First-principles data

Crystal; Space group; Case; Method; Remark; Result
pyroxene CaZnGe2O6; -; -; HSE06; -; calculated E_g (direct) 4.60 eV
Li2BaP2; I4/mmm; -; r2SCAN; -; r2SCAN electronic dielectric constant 8.51
CuTi16Sn3O40; P1; -; r2SCAN; -; "modulus of elasticity in shear 103 GPa; Young's modulus of elasticity 265 GPa"
Al2SeO6; P4_2/mnm; -; G0W0 with spin-orbit coupling; -; calculated band gap 4.5 eV
MgAg7Zn4(112) slab; Cmmm; -; r2SCAN; -; surface energy per unit area 1.0 J/m^2
thorium dicarbide (ThC2); I4/mmm; -; r2SCAN+rVV10; -; net magnetic moment μ 0.0 μB per atom
UNbC2; R-3m; neutral v_C; r2SCAN; -; total magnetic moment difference (cell with one vacancy minus perfect cell) 1.27 μ_B
Rb3I2Br(001) slab; Immm; -; r2SCAN+rVV10; -; surface energy per unit area 0.2 J/m^2
NaAg7Ga8Se8S8(11-1) slab; P1; -; r2SCAN; -; surface energy per unit area 0.4 J/m^2
KCuSc2Se4; Cmcm; -; r2SCAN+rVV10; -; "mass density 4.66 g/cm^3; decomposition energy (negative if stable) 11 meV/atom; cohesive energy E_c 4.62 eV/atom"
Ta2NbOs; Fm-3m; (111) surface; r2SCAN; -; surface energy per unit area 3.2 J/m^2
Ti3InO; Pm-3m; -; r2SCAN; the magnetic order is undecided; "maximum on-site magnetic moment 0.63 μ_B; spontaneous magnetization 0.49 T; absolute value of the spin polarization at E_F 15 %; lowest energy among non-FM spin configurations, referenced to FM 3 meV per magnetic atom"
Sc3Zr4N8(1-11) slab; P-1; -; r2SCAN; -; electron work function 2.7 eV
ZnInAsSe; R3m; -; r2SCAN+rVV10; -; flatness of the Wulff construction 1
Hf2Zr3N4(31-2) slab; C2/m; -; r2SCAN; -; electron work function 2.7 eV
Nd5Ni2Bi(112) slab; I4/mcm; -; r2SCAN; -; electron work function 2.6 eV
EuYIn(10-12) slab; P6_3/mmc; -; r2SCAN; -; DFT-r2SCAN adsorption energy of atomic nitrogen -2.74 eV
Ti2Cr2C3; R-3m; -; PBEsol; -; formation enthalpy -0.5 eV/atom
aluminum tantalate (AlTaO4); C2/m; Fe_i; the study of a defect (r2SCAN, against HSE06's band edges); -; "defect formation energy (DFE) with E_F at the center of the band gap, under defect-favoring growth conditions 0.81 eV; energy to form the interstitial from its elemental reservoir at a mid-gap Fermi level 0.81 eV"
Ga3AsTe2Se; Cm; -; DD-RSH-CAM with spin-orbit coupling; -; calculated lowest direct band-to-band transition energy minus band gap in DD-RSH-CAM 0.00 eV
RhPd3Si8(221) slab; Pm-3m; -; r2SCAN; -; surface energy per unit area 1.0 J/m^2
Ta2V3Si(0001) slab; P6_3/mmc; -; PBEsol; -; surface energy per unit area 3.0 J/m^2
BaSc2Te4; Pnma; -; r2SCAN+rVV10; -; "mass density 5.47 g/cm^3; decomposition energy (negative if stable) -32 meV/atom; cohesive energy E_c 4.60 eV/atom"
Y3IrO; Cmcm; -; r2SCAN; -; "elongation of the Wulff shape 1.02; flatness of the Wulff construction 1.182; largest {hkl} Wulff area fraction 35 %; mean specific surface energy of the Wulff polyhedron 1.05 J/m^2; E_f of a 5 nm nanoparticle -1.514 eV/atom; sphericity of the Wulff shape 0.94"